First-principles data

r2SCAN meta-GGA predicts that Ag2Au9Zn4 in P-3m1 has a reflectance (450 nm) of 72 %, a reflectance (550 nm) of 84 %, a reflectance (633 nm) of 84 % and a reflectance (650 nm) of 84 %.
r2SCAN meta-GGA predicts that Ti₄Ni₂P₃ in Amm2, no. 38 has a reflectance (450 nm) of 48 %, a reflectance (550 nm) of 50 %, a reflectance (633 nm) of 51 % and a reflectance (650 nm) of 52 %.
r2SCAN meta-GGA gives Y₃Rh₈Sn in R3m, no. 160 a reflectance (450 nm) of 55 %, a reflectance (550 nm) of 66 %, a reflectance (633 nm) of 71 % and a reflectance (650 nm) of 71 %.
r2SCAN meta-GGA gives Zr₆Ru₅Cu in Immm, no. 71 a reflectance (450 nm) of 47 %, a reflectance (550 nm) of 48 %, a reflectance (633 nm) of 52 % and a reflectance (650 nm) of 53 %.